First-principles data

With MS0, we obtain for HfSnSe₃Te [P3m1] an electronic density of states near the Fermi level (within about 0.2 eV) of 0.106 states/eV per atom.

With WC, we obtain for TaHfInC [P3̄m1] (in the TaNbInC lattice) an electronic density of states near the Fermi level (within about 0.2 eV) of 0.289 states/eV per atom.

With r2SCAN, we obtain for Ni₂CuGa₃ [P3̄m1] an electronic density of states near the Fermi level (within about 0.2 eV) of 0.281 states/eV per atom.

With HSEsol+SOC, we obtain for La₄Hg₃Ga [R3̄m] an electronic density of states near the Fermi level (within about 0.2 eV) of 1.087 states/eV per atom.

Calculations on V2PdAsS4 [P-3m1] with r2SCAN yield an electronic density of states near the Fermi level (within about 0.2 eV) of 0.479 states/eV per atom.

Calculations on NbMoRuC [P6̄m2] with r2SCAN+SOC yield an electronic density of states near the Fermi level (within about 0.2 eV) of 0.582 states/eV per atom.

With OFR2, we obtain for Zr4RhCu [Cmmm] an electronic density of states near the Fermi level (within about 0.2 eV) of 0.578 states/eV per atom.

With HSE06, we obtain for Nb₃N [P6̄m2] an electronic density of states near the Fermi level (within about 0.2 eV) of 0.590 states/eV per atom and an average electron speed at the Fermi level of 4.847 10⁵ m/s.

Calculations on Ti4Cr [I4/m] with HSE03 yield an electronic density of states near the Fermi level (within about 0.2 eV) of 0.894 states/eV per atom.

With HSEsol, we obtain for Fe2RuZn3 [P4/mmm] (remark: doubtful: the cell isn't fully relaxed) an electronic density of states near the Fermi level (within about 0.2 eV) of 0.314 states/eV per atom, an electron spin polarization in an energy window around EF of -29.68 % and a maximum site-projected spin moment of 3.188 μB.

With PBEsol+SOC, we obtain for Mn₂OsSi [Pmmm] ((100)-plane biaxial strain: +1.2%) (remark: doubtful) an electronic density of states near the Fermi level (within about 0.2 eV) of 0.548 states/eV per atom, a maximum site-projected spin moment of 2.699 μB and a largest single-atom μ_orb (magnitude) of 0.044 μB.

Calculations on ZnAg₆Al [P6̄m2] (in the MgAg₆Al lattice) with HSE06 yield an electronic density of states near the Fermi level (within about 0.2 eV) of 0.268 states/eV per atom.

Calculations on Hf₂MoFe [Fm3̄m] with HSEsol yield an electronic density of states near the Fermi level (within about 0.2 eV) of 1.061 states/eV per atom, a G_VRH of 65.45 GPa, an isotropic Young's modulus in the Voigt–Reuss–Hill (VRH) scheme of 174.8 GPa, an elastic stiffness c11 of 333.0 GPa, an elastic stiffness c12 of 98.36 GPa and an elastic stiffness c44 of 43.34 GPa.

With MGGAC, we obtain for NiAl [Amm2] (in the AgAl lattice) an electronic density of states near the Fermi level (within about 0.2 eV) of 0.534 states/eV per atom.

With rSCAN, we obtain for AuPdSb [F4̄3m] an electronic density of states near the Fermi level (within about 0.2 eV) of 0.456 states/eV per atom and an average electron speed at the Fermi level of 8.366 10⁵ m/s.

With PBEsol, we obtain for ZrPdGeSi [Pmn2₁] an electronic density of states near the Fermi level (within about 0.2 eV) of 0.243 states/eV per atom, a G_VRH of 41.11 GPa, an isotropic Young's modulus in the Voigt–Reuss–Hill (VRH) scheme of 111.9 GPa, a polycrystalline Poisson's ratio ν (Hill average) of 0.361, a longitudinal sound speed in the polycrystalline material of 4.954 km/s and a vt (polycrystal) of 2.311 km/s.

With OFR2, we obtain for AuSnBi [F4̄3m] an electronic density of states near the Fermi level (within about 0.2 eV) of 0.378 states/eV per atom and an average electron speed at the Fermi level of 7.364 10⁵ m/s.

With r2SCAN, we obtain for Co3PtSi4 [R3] (on the lattice of Co3NiSi4) an electronic density of states near the Fermi level (within about 0.2 eV) of 0.392 states/eV per atom.

With LAK, we obtain for WMo₂ [P4/nmm] (remark: doubtful) an electronic density of states near the Fermi level (within about 0.2 eV) of 0.468 states/eV per atom.

With r2SCAN, we obtain for TaNbWRu [P4mm] an electronic density of states near the Fermi level (within about 0.2 eV) of 0.391 states/eV per atom, an average electron speed at the Fermi level of 4.083 10⁵ m/s, a Drude plasma energy ħω_p averaged over directions of 4.129 eV, an intraband plasma energy for polarisation parallel to the basal plane of 4.240 eV, an ωp ∥ c of 3.899 eV and a ρ0λ averaged over transport directions of 17.17 10⁻¹⁶ Ω m².

Calculations on ordered Hf₁.₅Ti₀.₅CN [Pmm2] with LDA+SOC yield an electronic density of states near the Fermi level (within about 0.2 eV) of 0.232 states/eV per atom.

With HSE06, we obtain for Ca₂Pd₃Au [R3̄m] an electronic density of states near the Fermi level (within about 0.2 eV) of 0.318 states/eV per atom, a G_VRH of 38.41 GPa, an isotropic Young's modulus in the Voigt–Reuss–Hill (VRH) scheme of 101.4 GPa, an elastic stiffness c11 of 148.9 GPa, an elastic stiffness c12 of 62.98 GPa and an elastic stiffness c13 of 63.25 GPa.

With r2SCAN, we obtain for GaAl3N2Sb2 [P3m1] an electronic density of states near the Fermi level (within about 0.2 eV) of 0.209 states/eV per atom.

With PBEsol, we obtain for ZrNi₆Al [P4/mmm] ((110)-plane biaxial strain: -3%) an electronic density of states near the Fermi level (within about 0.2 eV) of 0.672 states/eV per atom, a total energy per atom referenced to zero strain of 23.56 meV atom⁻¹ and a mean biaxial stress (tension positive) of -10.88 GPa.